{"compound": "clean Ru(0001)", "system": "surface Ru atom (bonded to 9 Ru, and to Ga of the adsorbate; level with the adsorbate-free surface's top heavy atom; one of 3 alike) beside reacted GaCl3 (split into ClGa (on Ru) and 2 × Cl (on Ru)), adsorption density 0.99 nm⁻²", "method": "r2SCAN+rVV10", "remark": "other products may be lower", "smallest bond length d(Ru–Ru) [angstrom]": 2.58, "longest Ru–Ru bond length [angstrom]": 2.77, "ruthenium–gallium bond distance to the adsorbate [angstrom]": 2.53}
{"compound": "cubic Y2O3", "space_group": "Ia-3, #206", "system": "Cl on the O site, ground-state configuration in each charge state", "method": "DD-r2SCAN", "remark": "not checked against measurements", "ΔV_rel (q = +1, E_F = E_V) [Å^3]": 11.6, "V_rel (q = +1, E_F = CBM) [Å^3]": 16.3, "lowest (most negative or least positive) strain derivative of the formation energy among defect orientations, (001) biaxial tension, charge state +1, Fermi level at the valence band maximum [meV/%]": -139, "maximum dE_f/dε over defect orientations for biaxial tensile strain in the (001) plane, q = +1, E_F at the VBM [meV/%]": -76, "strain sensitivity of the defect formation energy under [110] uniaxial tensile stress, signed minimum over orientations (q = +1, Fermi level at VBM) [meV/%]": -113, "maximum strain derivative of the defect formation energy over orientations, uniaxial tension along [110], charge state +1, Fermi level at the VBM [meV/%]": 11}